| Compound | Symmetry | System | Functional | Result |
|---|---|---|---|---|
| MgO | Fm-3m | recoiling O atom, bonded to 6 Mg, 184-atom cell at 0 K, kicked along [0.63 1 -0.58], 40° from pointing at a bonded neighbour, on a line that passes 0.9 Å from the Mg atom 3.5 Å ahead | r2SCAN molecular dynamics | maximum PKA displacement at a recoil energy of 35.7 eV 2.69 angstrom; maximum PKA displacement at a recoil energy of 42.8 eV 3.71 angstrom; maximum PKA displacement at a recoil energy of 51.4 eV 3.52 angstrom; maximum PKA displacement at a recoil energy of 61.6 eV 4.00 angstrom; maximum PKA displacement at a recoil energy of 74 eV 5.13 angstrom; maximum PKA displacement at a recoil energy of 81 eV 5.77 angstrom |
| AlN | #186 | primary Al recoil, wurtzite lattice, 4 N nearest neighbours, simulation cell of 192 atoms at 0 K, initial velocity at roughly 3° to [0001̄] and 69° to the direction towards a bonded neighbour, along a line passing 0.2 Å from the N atom 3.1 Å in front | r2SCAN molecular dynamics | maximum PKA displacement at a recoil energy of 97.2 eV 4.43 angstrom; maximum PKA displacement at a recoil energy of 106 eV 5.97 angstrom |
| InGaZnO₄ | - | primary O recoil, layered, Ga/Zn-ordered structure, axes b < a < c, bonded to 3 In and 1 Zn, 182-atom cell at 0 K, kicked about 3° off [001], 60° from pointing at a bonded neighbour, on a line that passes 1.7 Å from the Zn atom 4.1 Å ahead | r2SCAN molecular dynamics | maximum PKA displacement at a recoil energy of 11.9 eV 2.56 angstrom; maximum PKA displacement at a recoil energy of 13.1 eV 2.86 angstrom |
| BN | #216 | primary B recoil, PKA bonded to 4 N, 184-atom supercell, T = 0 K, recoil about 3° off [100] and 53° from the direction to a bonded neighbor, impact parameter 0.2 Å with the B atom 3.6 Å ahead | r2SCAN molecular dynamics | maximum PKA displacement at a recoil energy of 11.9 eV 1.56 angstrom; maximum PKA displacement at a recoil energy of 14.3 eV 1.88 angstrom; maximum PKA displacement at a recoil energy of 17.2 eV 2.10 angstrom; maximum PKA displacement at a recoil energy of 20.6 eV 2.30 angstrom; maximum PKA displacement at a recoil energy of 24.8 eV 2.49 angstrom; maximum PKA displacement at a recoil energy of 29.7 eV 2.66 angstrom |
| GaN | P63mc | recoiling Ga atom, wurtzite structure, bonded to 4 N, 192-atom cell at 0 K, kicked along [0.78 0.11 -0.89 -1], 52° from pointing at a bonded neighbour, on a line that passes 1.1 Å from the Ga atom 4.4 Å ahead | r2SCAN molecular dynamics | maximum PKA displacement at a recoil energy of 11.9 eV 2.03 angstrom; maximum PKA displacement at a recoil energy of 14.3 eV 2.39 angstrom; maximum PKA displacement at a recoil energy of 17.2 eV 2.71 angstrom; maximum PKA displacement at a recoil energy of 20.6 eV 2.98 angstrom; maximum PKA displacement at a recoil energy of 24.8 eV 3.21 angstrom; maximum PKA displacement at a recoil energy of 27.1 eV 3.33 angstrom |